DFT results

GaAs:Zn (F-43m, N_Zn = 6.9×10²⁰ cm⁻³, 3.12% of Ga sites), periodically repeated neutral dopants, lattice constants fixed at the undoped r2SCAN values, no SOC by LAK on r²SCAN geometries (remark: not checked against measurements) -> computed band gap of the undoped host 1.414 eV